DFT results

r2SCAN+U predicts that monoclinic RuFe$_3$Li$_4$O$_8$ [No. 6] has a formation energy per atom of -1.81 eV atom⁻¹. r2SCAN+rVV10 predicts that EuOBr [P4/nmm] has a formation energy per atom of -2.75 eV atom⁻¹.